DFT results

Within r²SCAN on r²SCAN+rVV10 geometries, a Cl atom (bonded to 3 Cu of the surface) of adsorbed atomic Cl on bare Cu(111) slab (adsorbed at an areal density of 1.14/nm²) is found to have a Bader charge on Cl in the ground state of -0.54 e, a Bader charge on Cl in the core-hole state, including the charge of the hole of -0.04 e and an adsorbate Bader electron gain in the core-hole state (overstates charge transfer) of 0.49.
Within r²SCAN on r²SCAN+rVV10 geometries, a Cl atom (bonded to Si; Cl-Si 2.21 Å; one of 2 alike) of intact adsorbed Si2Cl6 on OH-terminated amorphous Al2O3 (7.2 OH nm⁻²) (adsorbed at an areal density of 0.90/nm²) (remark: one small patch, and a learned potential made the glass; the surface is metastable, as it has a lower form; a bond of the surface opens) is found to have a Bader charge on Cl in the ground state of -0.74 e, a Bader charge on Cl in the core-hole state, including the charge of the hole of 0.01 e, an adsorbate Bader electron gain in the core-hole state (overstates charge transfer) of 0.10 and a difference between the highest and lowest initial-state Cl 2p3/2 shifts of like atoms of 0.19 eV.
Within r²SCAN on r²SCAN+rVV10 geometries, a Cl atom (bonded to Al and 2 Ru of the surface; one of 2 alike) of reacted GaCl3 (split into ClGa (on Ru) and 2 × Cl (on Al and Ru)) on bare RuAl(110) surface (adsorbed at an areal density of 1.00/nm²) (remark: other products may be lower) is found to have a Bader charge on Cl in the ground state of -0.63 e, a Bader charge on Cl in the core-hole state, including the charge of the hole of -0.11 e and an adsorbate Bader electron gain in the core-hole state (overstates charge transfer) of 0.57.
Within r²SCAN on r²SCAN+rVV10 geometries, a Cl atom (bonded to 3 Rh of the surface) of reacted NbCl5 (split into Cl4Nb (on Rh) and Cl (on Rh)) on bare Rh(111) slab (adsorbed at an areal density of 1.01/nm²) (remark: other products may be lower) is found to have a Bader charge on Cl in the ground state of -0.38 e, a Bader charge on Cl in the core-hole state, including the charge of the hole of 0.00 e and an adsorbate Bader electron gain in the core-hole state (overstates charge transfer) of 0.70.